Calculated properties

transition-state theory on RPBE with PBEsol's prefactor predicts that a single Rh adatom on Rh(111) under 1.5% of biaxial tension (remark: not checked against measurements; functionals disagree on its spin; only a scale, as the barrier is under 3 kT) has an adatom hop rate per path along the easy diffusion direction at 400 °C of 1.7e+11 s⁻¹.
PBEsol (partly with r²SCAN force constants) + T-matrix and Boltzmann transport gives the point defect Nb_C in 4H-SiC (4H polytype, quasi-cubic (k) C site, charge +2, 1 unpaired electron, Nb relaxed off the site, no free-carrier scattering, 1e20 defects/cm³) (remark: the same calculation in r2SCAN missed its lab check on dopants that give free carriers; the defect's scattering is probably a little low; leaves out scattering by the defect's spin or reorientation; from a small supercell, whose images affect the defect strongly) a κ_L (⊥ c, 300 K) of 126 W/(m K) and a phonon thermal conductivity parallel to the c-axis at T = 300 K of 120 W/(m K).
ωB97M-V//ωB97X-D3(BJ) predicts that gaseous ZrF3(NMe2) (name: (dimethylamido)trifluorozirconium) (remark: not checked against measurements) has an IP_vert of 9.12 eV, an adiabatic ionization energy of 8.45 eV, an EA_ad of 0.23 eV and a vertical electron detachment energy of the anion of 1.47 eV.
optB88-vdW//rev-vdW-DF2 gives SiCl2I2 on Si-terminated CoSi2(111) (remark: the same calculation in rev-vdW-DF2 missed its lab check) an adsorption energy, with more negative values meaning stronger binding of -0.70 eV and a reaction energy of formation from gaseous HCl, SiH4, HI and H2 of -3.66 eV.
PBEsol ΔSCF on r²SCAN+rVV10 geometries gives a surface Ru atom (bonded to H, 6 Al and 4 Ru; 0.1 Å above the adsorbate-free surface's top heavy atom) beside reacted SiH(NMe2)3 (split into C6H18N3Si (on Ru) and H (on Ru)) on clean RuAl(110) slab (coverage 1.00 per nm²) (remark: its lab check passed, but had no case like this; other products may be lower) a Ru 3d5/2 CLS relative to the substrate component of -0.09 eV.
r2SCAN meta-GGA gives an extra Sn atom in amorphous Ta2N (relaxed from the largest voids, mean over sites) (remark: not checked against measurements; a learned potential made the glass; the glass settled further at some sites) an E_sol vs. bulk Sn of 1.10 eV.
detailed balance with unit sticking on optB88-vdW//rev-vdW-DF2 predicts that SiBr3N(CH3)2 on Si-terminated Mo5Si3(110) (remark: the same calculation in rev-vdW-DF2 missed its lab check on binding energies) has a base-10 logarithm of the desorption rate constant in s⁻¹ at 200 °C of 10.1, a base-10 logarithm of the desorption rate constant in s⁻¹ at 300 °C of 11.4 and a base-10 logarithm of the desorption rate constant in s⁻¹ at 400 °C of 12.3.
HSE06 hybrid DFT gives Te on S's site in free-standing monolayer 1T-PtS2 (remark: a hybrid suits the metal reservoir poorly; not checked against measurements) a ΔH_f for q = 0 with solid Te and α-S as reservoirs of 0.24 eV.
ωB97X-D3(BJ) predicts that gaseous Ti(NH2)3⁻ (singlet, anion of: triamidotitanium) (remark: a ground state's spin is unsure; more diffuse functions might bind the anion more; the ion is at best metastable) has a charge on the Ti atom from Hirshfeld population analysis (HPA) of 0.04 e, a min. Hirshfeld charge, single NH2 ligand of -0.36 e and a highest Hirshfeld charge on an NH2 ligand of -0.33 e.
DFT-LDA gives ZrO2:Ge (Pca2₁, Ge on 6.25% of cation sites) ((001) film at 0% biaxial strain, one quasi-random Zr30Ge2O64 cell) (remark: not checked against measurements) a mean static relative permittivity at constant strain of 25.8, a κ along the surface normal of the film (static, fixed strain) of 29.2, an ε_∞ (mean) of 5.44, a κ along the long axis a (static, fixed strain) of 20.4, a static relative permittivity ε_r along the b axis at constant strain of 27.8 and a static relative permittivity ε_r along the polar c-axis at constant strain of 29.2.
r2SCAN meta-GGA gives an In atom (bonded to 5 O; to 6 O without the defect; 3.42 Å from the defect) at interstitial H (charge -1; as a hydroxyl; nearest metals Ga at 2.5 Å, In at 2.6 Å, In at 2.9 Å, Ga at 3.0 Å and In at 3.1 Å) in amorphous InGaO_x (In/Ga = 3/1) (remark: not checked against measurements; a learned potential made the glass; metals trap two of the electrons, and in HSE06 such forms are almost never as stable as charge +1; without the cell's charged background, about 0.2 eV higher per unit of positive charge; with the core hole its sign may differ) an In 1s binding energy shift in the initial-state approximation, relative to the In mean in the pristine film of 0.38 eV and an initial-state contribution to the In 1s binding energy shift, referenced to the same atom with no defect present of 0.30 eV.
LAK on r²SCAN geometries gives an In atom (bonded to 6 O; 3.96 Å from the defect) at interstitial H (charge -1; as a hydroxyl; nearest metals Ga at 2.3 Å, In at 2.8 Å, In at 2.9 Å, In at 3.2 Å and In at 3.3 Å) in InGaZnO4 in the amorphous phase (remark: such values missed their lab check, which had only other elements; a learned potential made the glass; it may ionize in a larger cell; metals trap two of the electrons, and in HSE06 such forms are almost never as stable as charge +1) a ¹¹⁵In NQCC (C_Q) of 130 MHz.